Calculated properties

FeNb2S6 (Cm) by HSE06+D3 (remark: doubtful) → hole mass (harmonic mean over directions) 1.928 m_e
Si$_{2}$HCl$_{5}$ (P2$_{1}$/c, no. 14), uniaxial strain ∥ [001]: +3.6%, transverse dimensions constant by rVV10 → hole mass (harmonic mean over directions) 2.682 m_e, energy relative to the unstrained cell 1.202 meV/atom, uniaxial stress, positive in tension 0.387 GPa
C22H2F10O2Se3 (P-1) by MS1 (remark: doubtful) → hole mass (harmonic mean over directions) 5.862 m_e
Ag$_{3}$TlTiS$_{4}$ (P-43m, no. 215) by BLYP → hole mass (harmonic mean over directions) 0.857 m_e, shear modulus (Hill average) 8.01 GPa, Young's modulus (Hill average) 21.85 GPa, elastic constant C11 44.79 GPa, elastic constant C12 17.96 GPa
BaAl$_{2}$ZrO$_{6}$ (R32, no. 155) by SCAN → hole mass (harmonic mean over directions) 1.058 m_e
AgAlSiTe$_{4}$ (I-4, no. 82) by r2SCAN → hole mass (harmonic mean over directions) 0.336 m_e
Al$_{3}$Se$_{2}$S (P3m1, no. 156) by SG4 → hole mass (harmonic mean over directions) 0.523 m_e
Sn$_{3}$Sc$_{2}$Se$_{6}$ (P-31m, no. 162) by PBEsol (remark: doubtful: the gap is so narrow that the bands may be inverted) → hole mass (harmonic mean over directions) 3.437 m_e
Ba$_{3}$As$_{2}$O$_{8}$ (R-3m, no. 166), in the Ba$_{3}$Nb$_{2}$O$_{8}$ lattice by r2SCAN → hole mass (harmonic mean over directions) 2.587 m_e
ordered Ba$_{0.5}$Sr$_{0.5}$SnSe$_{2}$ (P2/m, no. 10) by PBEsol (remark: doubtful) → hole mass (harmonic mean over directions) 0.288 m_e
C$_{4}$H$_{8}$N$_{2}$O$_{2}$Se (P-1, no. 2) by r2SCAN+D3(BJ) (remark: doubtful: the cell may not be fully relaxed) → hole mass (harmonic mean over directions) 3.695 m_e
YScSe$_{2}$O$_{6}$F$_{2}$ (Pm, no. 6), under biaxial strain of +1.6% in the (010) plane by PBEsol → hole mass (harmonic mean over directions) 1.975 m_e, energy relative to the unstrained cell 3.598 meV/atom, mean in-plane stress, positive in tension 2.447 GPa
MgRbCsI4 (Cmmm, #65) by r2SCAN+rVV10 → hole mass (harmonic mean over directions) 1.173 m_e
S (Cmcm), at 4.5 GPa by TASK (remark: doubtful) → hole mass (harmonic mean over directions) 0.534 m_e
orthorhombic inverse perovskite Sr$_{3}$SiO by LDA (remark: doubtful: the gap is so narrow that the bands may be inverted) → hole mass (harmonic mean over directions) 0.129 m_e
ordered SrCaSi$_{0.5}$Ge$_{0.5}$ (Imma, no. 74), under biaxial strain of +1.5% in the (001) plane by PBEsol → hole mass (harmonic mean over directions) 0.324 m_e, energy relative to the unstrained cell 1.886 meV/atom, mean in-plane stress, positive in tension 0.683 GPa
C4H12Ag2N4O8Pt (P21/c), at 2 GPa by rVV10 (remark: doubtful) → hole mass (harmonic mean over directions) 0.841 m_e
Ga$_{2}$BPAs$_{2}$ (Imm2, no. 44), +3% equibiaxial strain in (001), other strain components zero by PBEsol (remark: doubtful: the gap is so narrow that the bands may be inverted) → hole mass (harmonic mean over directions) 0.143 m_e
arsenic monosulfide (C2/c, no. 15), at 4.5 GPa by TASK → hole mass (harmonic mean over directions) 0.579 m_e
ordered Cd$_{0.5}$Zn$_{0.5}$Se$_{0.75}$Te$_{0.25}$ (C2, no. 5), under biaxial strain of -0.5% in the (001) plane by mBEEF (remark: doubtful: the result may have an error that comes from the set-up or the analysis) → hole mass (harmonic mean over directions) 0.266 m_e
Sb2O3 (P21/m), at 8 GPa by r2SCAN+D3(BJ) (remark: doubtful) → hole mass (harmonic mean over directions) 0.735 m_e
HfZrSiO6 (P3m1), on the lattice of HfZrTiO6 by r2SCAN → hole mass (harmonic mean over directions) 1.347 m_e
Cs$_{3}$Rb$_{2}$CuBiSb (R3m, no. 160), at 6 GPa by r2SCAN → hole mass (harmonic mean over directions) 0.926 m_e
BaZrN$_{2}$ (I-42d, no. 122) by r2SCAN → hole mass (harmonic mean over directions) 0.889 m_e, shear modulus (Hill average) 29.88 GPa, Young's modulus (Hill average) 80.33 GPa, elastic constant C11 180.4 GPa, elastic constant C12 64.24 GPa